First-principles data

| Compound | Symmetry | System | Functional | Remark | Result | experimental value |
|---|---|---|---|---|---|---|
| WMoO6 | Pm | sheet, 1 layer | HSE06@PBE | doubtful | electron affinity χ 6.47 eV | - |
| InSbSTe2 | R3m | Bi-on-Te substitution (Bi_Te) (6-fold site), 1 in 14 | MACE-MPA-0 (machine-learned potential) | doubtful: it includes the strain energy of another functional's geometry | substitution energy E_sub 0.98 eV | - |
| NiCu3 (010) | C2/m | 6.3 Å film | MACE-MPA-0 (machine-learned potential) | - | γ_surf 1.72 J/m2 | - |
| W3MoS4Te4 | Pm | neutral missing S atom (v_S) (site 4 of 4), 24-atom cell, from the pure elements | r2SCAN+D3(BJ) | - | formation enthalpy 3.64 eV | - |
| beta-tin-type InSb | I-4m2 | (100) surface, 14.5 Å film | DFT-PBEsol | - | γ_surf 0.43 J/m2 | - |
| MnP-type PdSi (100) | Pnma | 8.3 Å film | DFT-PBEsol | - | γ_surf 1.80 J/m2 | - |
| body-centered cubic Nb (311) | - | 4.0 Å film | PET-OMAD-S (machine-learned potential) | - | γ_surf 2.48 J/m2 | Nb (Im-3m): mean surface energy 2.1 J/m² (high temperature, printed temperature unit doubtful) |
| Al3BN4 | P-43m | - | MACE-MPA-0 (machine-learned potential) | - | alloy formation enthalpy from the F-43m parent compounds BN and AlN 225.3 meV per atom | - |
| NiGe | - | thin (010)-oriented layer, about 10 Å thick, with Pt for the outermost Ni | DFT (LDA) | - | WF 5.15 eV | - |
| CdHg2Te3 (010) | Imm2 | 6.9 Å film | revPBE+D3(BJ) | - | IP 4.85 eV | - |
| GeC | R3m | neutral missing Ge atom (v_Ge) (site 4 of 5), 30-atom cell | DFT-PBEsol | doubtful: the moment doesn't fit the electron count, so bands are partly filled on this k-mesh | net spin magnetic moment per cell 1.546 μ_B; maximum spin magnetic moment on a single atom 0.306 μ_B | - |
| Nb2RuPt | P4/mmm | (110) surface, 4.0 Å film | DFT (LDA) | - | WF 4.28 eV | - |
| HfZr2TiO8 | P-42m | neutral O vacancy (4-fold site), 24-atom cell, from the pure elements | SevenNet-l3i5 (machine-learned potential) | - | formation enthalpy 5.77 eV | - |
| Ta2O5 | - | thin (010)-oriented layer, about 13 Å thick, with S for the outermost O | DFT-PBEsol | - | WF 4.35 eV | - |
| ordered Ta0.5Nb0.5Ru | P4/mmm | W-on-Ta substitution (W_Ta), 1 in 8 | DFT-PBEsol | - | substitution energy E_sub 1.18 eV | - |
| rutile TiO2 (001) | P4_2/mnm | 7.4 Å film | DFT-PBE | - | electron affinity χ 4.06 eV | TiO2 (rutile, P42/mnm): electron affinity 4 eV (single crystal, vacuum-reduced n-type, derived using Au work function 4.9 eV, Au Schottky barrier height) |
| Ga6P5As | P3m1 | neutral Ga antisite on the P site (Ga_P) (site 3 of 5), 36-atom cell | DFT-r2SCAN | doubtful: the moment doesn't fit the electron count, so bands are partly filled on this k-mesh | net spin magnetic moment per cell 0.956 μ_B; maximum spin magnetic moment on a single atom 0.122 μ_B | - |
| MoReS2Te2 (110) | Imm2 | 10.2 Å film | rev-vdW-DF2 | - | electron affinity χ 4.53 eV | - |
| Li2GeSe3 | Cc | - | PET-MAD-S 1.6 (machine-learned potential) | - | cell volume per atom 23.8 Å^3/atom | - |
| chalcopyrite CdGeAs2 (110) | I-42d | 6.3 Å film | DFT-PBEsol | - | electron affinity χ 4.78 eV | - |
| hcp Ru | P6_3/mmc | neutral C interstitial (C_i), 36-atom cell, from the pure elements | DFT-r2SCAN | doubtful | formation enthalpy 1.87 eV | - |
| TiMoC | P3m1 | - | DFT-PBE | - | C44 12.90 GPa | - |
| TiSnSi8C10 | Pm | - | AM05 | doubtful: it includes the strain energy of another functional's geometry | alloy formation enthalpy from the R3m parent compounds SnSi4C5 and TiSi4C5 -12.27 meV per atom | - |
| CuPt-ordered GaP0.5As0.5 (11-20) | R3m | 5.8 Å film | DFT-PBEsol | doubtful: it includes the strain energy of another functional's geometry | γ_surf 0.80 J/m2 | - |